{"compound": "Y2ZrIr3", "space_group": "P63/mmc", "system": "(10-10) surface, 14.6 Å film", "method": "r2SCAN meta-GGA", "electronic density of states near the Fermi level (within about 0.2 eV) [states/eV per atom]": 0.569}
{"compound": "orthorhombic Cu2CdSiS4", "space_group": "Pmn2_1", "system": "Ca-for-Cu substitution, sublattice concentration 1/8", "method": "DFT (PBEsol)", "computed width of the largest electronic gap close to EF [eV]": 0.924, "computed gap between the highest occupied and lowest unoccupied levels [eV]": 0.000, "lab value": "undoped Cu2CdSiS4 (wurtz-stannite, Pmn21): band gap 2.45 eV (300 K, indirect)"}
{"compound": "monoclinic Ti5FeN6", "space_group": "C2/m", "system": "(010) surface, t_film = 13.4 Å", "method": "r2SCAN meta-GGA", "remark": "not the ground state", "γ_surf [J/m2]": 2.99}
{"compound": "tetragonal Ti2Ag3AuGa2", "space_group": "P4mm", "method": "r2SCAN meta-GGA", "net spin moment [Bohr magnetons per atom]": 0.29}